Computed values

- LiCaAs (space group P-6m2): r²SCAN+D3(BJ) electron effective mass m* 0.62 mₑ
- BaSr3S4 (space group Pm-3m): mBEEF electron effective mass m* 0.46 mₑ
- Cs5RbAu2Br4 (space group C2): DFT-r2SCAN (remark: doubtful) electron effective mass m* 1.13 mₑ
- NaRbTeCl6 (space group P312): AK13 (remark: doubtful) electron effective mass m* 6.34 mₑ
- PtPd3Ba4Te4 (space group C2): HISS (remark: doubtful) electron effective mass m* 0.19 mₑ
- In2AlNAs2 (space group I-4m2): HISS electron effective mass m* 0.08 mₑ
- HgZn3S2Se2 (space group C2): r²SCAN+D3(BJ) electron effective mass m* 0.13 mₑ
- HfZrN2O (space group I4mm): DFT-r2SCAN (remark: doubtful) electron effective mass m* 0.36 mₑ
- ZnCdMg2S4 (space group R3m): PBEsol+D3(BJ) electron effective mass m* 0.27 mₑ
- Zn3SbI3 (space group Pm): PBEsol+U electron effective mass m* 0.16 mₑ
- SiGeBi2Se6 (space group P31m): optPBE-vdW electron effective mass m* 0.15 mₑ
- GaSnKF6 (space group P312): mBEEF electron effective mass m* 0.72 mₑ
- AlGa2In3N6 (space group P3m1): DFT-r2SCAN electron effective mass m* 0.11 mₑ
- Cs3FI2 (space group P-3m1): DFT-PBEsol electron effective mass m* 0.37 mₑ
- BeHg2Zn2Te5 (space group R3m): DFT-HSE06 electron effective mass m* 0.09 mₑ
- CuAg3S2 (space group R-3m): DFT-PBEsol electron effective mass m* 0.40 mₑ
- IrRbS2 (space group R3m): DFT-PBEsol electron effective mass m* 0.42 mₑ
- AuKO2 (space group C2/m): PBEsol+D3(BJ) electron effective mass m* 0.86 mₑ
- Ga2In2SbAs3 (space group C2): DFT-r2SCAN (remark: doubtful: the gap is so narrow that the bands may be inverted) electron effective mass m* 0.02 mₑ
- RbMgAs (space group P4/nmm): BLYP electron effective mass m* 0.12 mₑ
- GaIn2AlTe2SeS (space group Cm): optB86b-vdW electron effective mass m* 0.35 mₑ
- ScYN2 (space group Pmmn): TASK (remark: doubtful) electron effective mass m* 0.27 mₑ
- Mg3HgS4 (space group P-43m): rSCAN electron effective mass m* 0.23 mₑ
- TaBaNO2 (space group P4mm): DFT (LDA) electron effective mass m* 0.42 mₑ